Calculated properties

NaAl₆Sb₇Te₈Cl₂₄ (No. 1); HSE06; calculated minimum direct energy gap 2.00 eV; calculated band-gap energy (incl. SOC) 1.64 eV
SrIrBe (P4/nmm); vdW-DF3-opt2; density 6.65 g/cm³; decomposition energy (negative if stable) 6 meV per atom; N(EF) 0.47 per eV per atom